crystal	case	functional	remark	log10 uptake-rate ratio, Cu(111) over Si2N2O, at 150 °C (lower bound)	log10 uptake-rate ratio, Cu(111) over Si2N2O, at 250 °C (lower bound)	log10 uptake-rate ratio, Cu(111) over Si2N2O, at 350 °C (lower bound)	upper bound on log10 of the uptake-rate ratio, Cu(111) to Si2N2O, at 150 °C	upper bound on log10 of the uptake-rate ratio, Cu(111) to Si2N2O, at 250 °C	upper bound on log10 of the uptake-rate ratio, Cu(111) to Si2N2O, at 350 °C
bare Cu(111) versus amorphous Si2N2O with 1.7 NH2, 3.4 OH and 3.4 NH per nm²	initial uptake of HfCl4 after the inhibitor (dimethylamino)trimethylsilane (100 Pa; a full layer wherever it stays), precursor pressure of 10 Pa	transition-state theory on r2SCAN+rVV10 (no better than guessing on published processes)	this method missed its lab check on sticking probabilities; first steps on ideal surfaces, not a film's selectivity; one patch of a glass that a learned potential made; the limits are for a further step that takes 1 s or no time; the slab has a lower form; this approach missed its lab check on selectivity; uptake on Si2N2O may be too low	20.1	14.2	10.3	23.2	19.8	17.4